Simulation summary

Crystal	System	Functional	Remark	Result
the aqueous cleavage of the Si-O bond of Si(OSiH3)2(OH)-OH (a cluster model of SiO2) by H2PO4⁻	3 further explicit waters, etchant at 1 mol/L, an alternative to the lowest path found, associative path	r²SCAN-D4/SMD//B3LYP-D4	this method missed its lab check	Gibbs energy barrier at 25 °C (largest rise from the reactants or any minimum reached first) 45.7 kJ/mol
the aqueous cleavage of the Y-O bond of Y(OH)2(H2O)-OY(OH)2(H2O) (a cluster model of Y2O3) by HCl	3 further explicit waters, etchant at 1 mol/L, its parts already together, an alternative to the lowest path found, a path on which the metal first binds the new group	ωB97M-V/SMD//B3LYP-D4	this method missed its lab check; the metal has fewer neighbors than in many solids, so may react far more easily than its film; the metal may hold too few waters; ωB97M-V's barriers on metals are below measured ones; forms with a further bridge, which can be much lower, were left out	Gibbs energy barrier at 25 °C (largest rise from the reactants or any minimum reached first) 56.6 kJ/mol
the aqueous cleavage of the B-O bond of B(OH)F-OSi(OH)3 (a cluster model of borosilicate glass) by H2F3⁻	3 further explicit waters, etchant at 1 mol/L, associative path	LC-ωPBE-D3(BJ)/SMD//B3LYP-D4	this method missed its lab check; rough, as its top isn't a saddle	Gibbs energy barrier at 25 °C (largest rise from the reactants or any minimum reached first, even off the path) 47.4 kJ/mol; log10 of the Eyring rate per bond in s⁻¹ (25 °C, 1 mol/L of etchant) 4.5
aqueous cleavage of the Si-N bond of Si(OSi(OH)3)(OH)2-NHSiH3 (a cluster model of nitride with silica on it) by HF with HCl	3 extra explicit H2O, [preassociated etchant] = 1 M, associative mechanism	PBE0-D3(BJ)/SMD//B3LYP-D4	this method missed its lab check; ωB97M-V's Si-N barriers are far below those from measured etch rates	Gibbs energy barrier at 25 °C (largest rise from the reactants or any minimum reached first) 24.3 kJ/mol; log10 of the Eyring rate per bond in s⁻¹ (25 °C, 1 mol/L of preassociated etchant) 8.5
cleavage of the Si–N bond in the silicon nitride model cluster Si(OH)2F-NHSiH3 by aqueous OH⁻ in the presence of N(CH3)4⁺	3 extra explicit H2O, [preassociated etchant] = 1 M, associative mechanism	LC-ωPBE-D3(BJ)/SMD//B3LYP-D4	this method missed its lab check; ωB97M-V's Si-N barriers are far below those from measured etch rates	Gibbs energy barrier at 25 °C (largest rise from the reactants or any minimum reached first) 66.6 kJ/mol; log10 of the Eyring rate per bond in s⁻¹ (25 °C, 1 mol/L of preassociated etchant) 1.1
Zn–Se bond cleavage in Zn(OH)(H2O)2-SeH (a cluster model of ZnSe) by H3PO4 in aqueous solution	with 3 extra explicit water molecules and 1 M etchant, route where the new group first attaches to the metal	LC-ωPBE-D3(BJ)/SMD//B3LYP-D4	this method missed its lab check; the metal has fewer neighbors than in many solids, so may react far more easily than its film; the metal may hold too few waters; ωB97M-V's barriers on metals are below measured ones	Gibbs energy barrier at 25 °C (largest rise from the reactants or any minimum reached first) 55.0 kJ/mol; log10 of the Eyring rate per bond in s⁻¹ (25 °C, 1 mol/L of etchant) 3.2
the aqueous cleavage of the Ge-F bond of Ge(OH)3-F by HF	3 further explicit waters, etchant at 1 mol/L, associative path	ωB97M-V/SMD//B3LYP-D4	this method missed its lab check	Gibbs energy barrier at 25 °C (largest rise from the reactants or any minimum reached first) 25.7 kJ/mol; log10 of the Eyring rate per bond in s⁻¹ (25 °C, 1 mol/L of etchant) 8.3; log10 of the second-order Eyring rate constant per bond in L mol⁻¹ s⁻¹ (25 °C, dilute limit) 8.3
the aqueous cleavage of the Si-P bond of Si(OH)3-PH2 (a cluster model of phosphorus-doped silicon) by F⁻	3 further explicit waters, etchant at 1 mol/L, associative path	ωB97M-V/SMD//B3LYP-D4	this method missed its lab check	Gibbs energy barrier at 25 °C (largest rise from the reactants or any minimum reached first) 34.0 kJ/mol; log10 of the Eyring rate per bond in s⁻¹ (25 °C, 1 mol/L of etchant) 6.8; log10 of the second-order Eyring rate constant per bond in L mol⁻¹ s⁻¹ (25 °C, dilute limit) 6.8
the aqueous oxidation of the Si-Si bond of SiH(OH)-Si on an edge of a ten-atom cage cut from silicon and capped with H, as on a (100) face (a cluster model of silicon) by H2SO5	3 further explicit waters, etchant at 1 mol/L, its parts already together, an alternative to the lowest path found, one-step oxidation	LC-ωPBE-D3(BJ)/SMD//B3LYP-D4	this method missed its lab check	Gibbs energy barrier at 25 °C (largest rise from the reactants or any minimum reached first) 120.9 kJ/mol
W–O bond cleavage in WO2(OH)-OWO2OH (a cluster model of WO3) by H3PO4 in aqueous solution	with 6 extra explicit water molecules and 1 M etchant, route where the new group first attaches to the metal	PBE0-D3(BJ)/SMD//B3LYP-D4	this method missed its lab check; the vibrations don't confirm a saddle; the metal has fewer neighbors than in many solids, so may react far more easily than its film; the metal may hold too few waters; ωB97M-V's barriers on metals are below measured ones; forms with a further bridge, which can be much lower, were left out	Gibbs energy barrier at 25 °C (largest rise from the reactants or any minimum reached first) 37.3 kJ/mol; log10 of the Eyring rate per bond in s⁻¹ (25 °C, 1 mol/L of etchant) 6.3
the aqueous cleavage of the Si-Si bond of SiH(SiH3)2-SiH3 (a cluster model of silicon) by water	6 further explicit waters, in pure water, an alternative to the lowest path found, associative path	PBE0-D3(BJ)/SMD//B3LYP-D4	this method missed its lab check	Gibbs energy barrier at 25 °C (largest rise from the reactants or any minimum reached first) 132.5 kJ/mol
the aqueous cleavage of the Si-C bond of SiF3-CH2F (a cluster model of a low-k film, as made or after a plasma) by acid hydrolysis with H3O⁺	3 further explicit waters, etchant at 1 mol/L, associative path	DLPNO-CCSD(T)/CBS//B3LYP-D4 plus ωB97M-V/SMD solvation	this method missed its lab check; probably too high, as the hydronium must stay beside the bond	Gibbs energy barrier at 25 °C (largest rise from the reactants or any minimum reached first) 184.7 kJ/mol; log10 of the Eyring rate per bond in s⁻¹ (25 °C, 1 mol/L of etchant) -19.6
Ge–Ge bond scission in GeH(OH)2-GeH3 (Ge cluster model) by aqueous OH⁻ in the presence of N(CH3)4⁺	3 extra explicit H2O, [preassociated etchant] = 1 M, associative mechanism	ωB97M-V/SMD//B3LYP-D4	this method missed its lab check; ωB97M-V's barriers for Ge and SiGe are far above those from measured etch rates	Gibbs energy barrier at 25 °C (largest rise from the reactants or any minimum reached first) 65.9 kJ/mol; log10 of the Eyring rate per bond in s⁻¹ (25 °C, 1 mol/L of preassociated etchant) 1.3
OH⁻-induced Si–H bond rupture in SiH(SiH3)F-H (a molecular model of silicon) in aqueous media	extra explicit waters: 3, etchant: 1 M, mechanism: associative, path: alternative to the lowest found	ωB97M-V/SMD//B3LYP-D4	this method missed its lab check; rough, as a constrained structure stands in for a saddle	Gibbs energy barrier at 25 °C (largest rise from the reactants or any minimum reached first) 54.6 kJ/mol
the aqueous cleavage of the Hf-O bond of Hf(OH)3-OHf(OH)3 (a cluster model of HfO2) by F⁻	3 further explicit waters, etchant at 1 mol/L, a path on which the metal first binds the new group	r²SCAN-D4/SMD//B3LYP-D4	this method missed its lab check; the metal has fewer neighbors than in many solids, so may react far more easily than its film; the metal may hold too few waters; ωB97M-V's barriers on metals are below measured ones; forms with a further bridge, which can be much lower, were left out	Gibbs energy barrier at 25 °C (largest rise from the reactants or any minimum reached first) 53.7 kJ/mol; log10 of the Eyring rate per bond in s⁻¹ (25 °C, 1 mol/L of etchant) 3.4
W-O bond-breaking step in wet etching of WO3 (modeled by the WO2(OH)-OWO2OH cluster) by liquid water	microsolvated by 4 additional waters, hydrolysis in pure water	PBE0-D3(BJ)/SMD//B3LYP-D4	this method missed its lab check; the metal has fewer neighbors than in many solids, so may react far more easily than its film; the metal may hold too few waters; ωB97M-V's barriers on metals are below measured ones; forms with a further bridge, which can be much lower, were left out	Gibbs energy barrier at 25 °C (largest rise from the reactants or any minimum reached first) 42.9 kJ/mol; log10 of the Eyring rate per bond in s⁻¹ (25 °C, in pure water) 5.3
OH⁻-mediated Si–N bond breaking in the SiF3-NHSiH3 cluster model of silicon nitride in water	plus 6 explicit H2O, etchant conc. 1 M, proceeding associatively	ωB97M-V/SMD//B3LYP-D4	this method missed its lab check; ωB97M-V's Si-N barriers are far below those from measured etch rates	Gibbs energy barrier at 25 °C (largest rise from the reactants or any minimum reached first) 63.3 kJ/mol; log10 of the Eyring rate per bond in s⁻¹ (25 °C, 1 mol/L of etchant) 1.7
the aqueous cleavage of the Si-O bond of SiF3-OSiH3 (a cluster model of SiO2) by HF2⁻	6 further explicit waters, etchant at 1 mol/L, an alternative to the lowest path found, associative path	PBE0-D3(BJ)/SMD//B3LYP-D4	this method missed its lab check; rough, as a constrained structure stands in for a saddle	Gibbs energy barrier at 25 °C (largest rise from the reactants or any minimum reached first) 36.1 kJ/mol
aqueous oxidation of the Si-Si bond of SiH2-SiH2 in the ring SiH2(SiH2)5 (a cluster model of amorphous silicon) by H2O2	stepwise oxidative pathway, 1 M etchant, 3 added explicit waters	PBE0-D3(BJ)/SMD//B3LYP-D4	this method missed its lab check	Gibbs energy barrier at 25 °C (largest rise from the reactants or any minimum reached first) 114.6 kJ/mol; log10 of the Eyring rate per bond in s⁻¹ (25 °C, 1 mol/L of etchant) -7.3
the aqueous cleavage of the Ge-Si bond of GeH2(SiH3)-SiH3 (a cluster model of SiGe) by HF2⁻	1 further explicit water, etchant at 1 mol/L, direct path with no adduct	PBE0-D3(BJ)/SMD//B3LYP-D4	this method missed its lab check; with so few waters the barrier may be far off; ωB97M-V's barriers for Ge and SiGe are far above those from measured etch rates	Gibbs energy barrier at 25 °C (largest rise from the reactants or any minimum reached first) 162.5 kJ/mol; log10 of the Eyring rate per bond in s⁻¹ (25 °C, 1 mol/L of etchant) -15.7
the aqueous cleavage of the Si-O bond of Si(OSiH3)2(OCH3)-OSiH3 (a cluster model of SiO2) by H3PO4	3 further explicit waters, etchant at 1 mol/L, associative path	ωB97M-V/C-PCM//B3LYP-D4	this method missed its lab check; a lower path may exist	Gibbs energy barrier at 25 °C (largest rise from the reactants or any minimum reached first) 76.2 kJ/mol; log10 of the Eyring rate per bond in s⁻¹ (25 °C, 1 mol/L of etchant) -0.6
SiH(GeH3)2-H cluster modelling SiGe, with its Si-H bond oxidized by CH3C(O)OOH + HF in aqueous solution	concerted oxidation pathway, 3 extra explicit waters, 1 mol L⁻¹ pre-associated etchant	ωB97M-V/SMD//B3LYP-D4	this method missed its lab check	Gibbs energy barrier at 25 °C (largest rise from the reactants or any minimum reached first) 142.2 kJ/mol; log10 of the Eyring rate per bond in s⁻¹ (25 °C, 1 mol/L of preassociated etchant) -12.1
aqueous reaction of HCl with ZrF3-NH2 (a model cluster for the oxidised surface of zirconium nitride) that breaks the Zr–N bond	extra explicit H2O: 3, etchant: 1 mol/L, preassociated, pathway: metal binds incoming ligand first	PBE0-D3(BJ)/SMD//B3LYP-D4	this method missed its lab check; the metal has fewer neighbors than in many solids, so may react far more easily than its film; the metal may hold too few waters; ωB97M-V's barriers on metals are below measured ones	Gibbs energy barrier at 25 °C (largest rise from the reactants or any minimum reached first) 47.0 kJ/mol; log10 of the Eyring rate per bond in s⁻¹ (25 °C, 1 mol/L of preassociated etchant) 4.6
Ge-O hydrolysis step in acidic wet etching of GeO2 (modeled by the Ge(OH)3-OGe(OH)3 cluster) with aqueous H3O⁺	extra explicit waters: 4, etchant: 1 M, mechanism: associative, path: alternative to the lowest found	r²SCAN-D4/SMD//B3LYP-D4	this method missed its lab check; probably too high, as the hydronium must stay beside the bond	Gibbs energy barrier at 25 °C (largest rise from the reactants or any minimum reached first) 37.0 kJ/mol